Calculated properties

- PtS4Sn [P-3m1], As_{S} (next to 3 Pt), 1 of 16 replaced: PBE+D3(BJ) (remark: doubtful) net magnetic moment of the simulation cell (spin only) 0.125 μB, largest on-site spin moment 0.023 μB
- CdHgSeTe [P3m1], neutral Hg-on-Se antisite, 36-atom cell: DFT-LDA net magnetic moment of the simulation cell (spin only) 0.000 μB, largest on-site spin moment 0.000 μB
- Al2AsGaP2 [P3m1], Pb_{Al} (next to 3 As and 1 P), 1 of 8 replaced: PBE+D3 (remark: doubtful: the cell isn't fully relaxed) net magnetic moment of the simulation cell (spin only) 0.658 μB, largest on-site spin moment 0.138 μB
- CrCsS2 [R-3m], Br_{S}, 1 of 14 replaced: DFT (PBEsol) (remark: doubtful: the moment doesn't fit the electron count, so bands are partly filled on this k-mesh) net magnetic moment of the simulation cell (spin only) 21.55 μB, largest on-site spin moment 2.800 μB
- 2H-SiC [P63mc], neutral Si vacancy, 48-atom cell: r2SCAN meta-GGA (remark: doubtful: the cell isn't fully relaxed) net magnetic moment of the simulation cell (spin only) 2 μB, largest on-site spin moment 0.401 μB
- rhombohedral Al4C3 [R-3m], N_{C} (4-fold site), -1.5% biaxial strain in the (0001) plane, 1/12 doping: DFT-LDA (remark: doubtful) net magnetic moment of the simulation cell (spin only) 0.004 μB, largest on-site spin moment 0.000 μB
- I4PbSn [R-3m], Sb_{Sn}, 1 of 4 replaced: PBE+D3(BJ) (remark: doubtful: the moment doesn't fit the electron count, so bands are partly filled on this k-mesh) net magnetic moment of the simulation cell (spin only) 0.559 μB, largest on-site spin moment 0.138 μB
- ordered Hg0.5Zn0.5Se0.5Te0.5 [R3m], Ag_{Zn}, 1 of 7 replaced: DFT (PBEsol) (remark: doubtful) net magnetic moment of the simulation cell (spin only) 0.239 μB, largest on-site spin moment 0.021 μB
- Al3O6Sc [R3], N_{O} (site 2 of 2), 8.33% N doping: r2SCAN meta-GGA net magnetic moment of the simulation cell (spin only) 1 μB
- cubic O3SrTi [Pm-3m], V_{Sr} (q = 0), 35-site supercell: DFT (PBEsol) (remark: doubtful) net magnetic moment of the simulation cell (spin only) 1.957 μB
- Al7As5P2 [R3m], Ge_{As} (site 4 of 5), 1 of 15 replaced: PBE+D3(BJ) (remark: doubtful: the moment doesn't fit the electron count, so bands are partly filled on this k-mesh) net magnetic moment of the simulation cell (spin only) 0.556 μB, largest on-site spin moment 0.084 μB
- MgS [P63mc], Sb_{S} (site 3 of 4), 3.12% Sb doping: DFT (PBEsol) (remark: doubtful: the moment doesn't fit the electron count, so bands are partly filled on this k-mesh) net magnetic moment of the simulation cell (spin only) 0.778 μB, largest on-site spin moment 0.221 μB
- GeO6Si2 [C2], Sb_{Ge}, 1 of 4 replaced: LAK net magnetic moment of the simulation cell (spin only) 1 μB, largest on-site spin moment 0.228 μB
- Al2InN3 [Cm], C_{N} (site 2 of 6), 1 of 18 replaced: r2SCAN meta-GGA net magnetic moment of the simulation cell (spin only) 1 μB, largest on-site spin moment 0.342 μB
- Bi2Te3, Sb_{Te} (6-fold site) in a sheet, 1 of 21 replaced: optB86b-vdW (remark: doubtful) net magnetic moment of the simulation cell (spin only) 0.498 μB, largest on-site spin moment 0.065 μB
- cubic AlN [F-43m], N_{i} (q = 0), 32-site supercell: DFT (PBEsol) net magnetic moment of the simulation cell (spin only) 1 μB, largest on-site spin moment 0.425 μB
- ScInAl2O6 [R3], neutral Al vacancy (site 2 of 2), 40-atom cell: DFT-LDA net magnetic moment of the simulation cell (spin only) 3 μB, largest on-site spin moment 0.378 μB
- HfSnSi2O8 [I-4m2], B substituting for Si (site 1 of 2), 25% B: DFT (PBE) net magnetic moment of the simulation cell (spin only) 1 μB, largest on-site spin moment 0.166 μB
- F2HNa [I4/mcm], V_{Na} (q = 0), 32-site supercell: DFT (PBE) net magnetic moment of the simulation cell (spin only) 1 μB, largest on-site spin moment 0.071 μB
- AlO3Y [R32], Zr_{Y}, 1 of 8 replaced: WC net magnetic moment of the simulation cell (spin only) 1 μB, largest on-site spin moment 0.521 μB
- ordered Hf0.5Zr0.5O2 [P-4m2], Bi_{Zr}, 1 of 4 replaced: PW91 net magnetic moment of the simulation cell (spin only) 1 μB, largest on-site spin moment 0.160 μB
- pyrolusite (MnO2), Sn_{Mn}, 1 of 8 replaced: HSE06 hybrid DFT net magnetic moment of the simulation cell (spin only) 3 μB, largest on-site spin moment 2.562 μB
- In2GaAlO6 [R3], neutral In vacancy (site 1 of 2), 40-atom cell: AM05 net magnetic moment of the simulation cell (spin only) 3 μB, largest on-site spin moment 0.454 μB
- AlB2N3 [Cm], V_{N} (q = 0) (next to 2 B), 30-site supercell: rSCAN net magnetic moment of the simulation cell (spin only) 1 μB, largest on-site spin moment 0.184 μB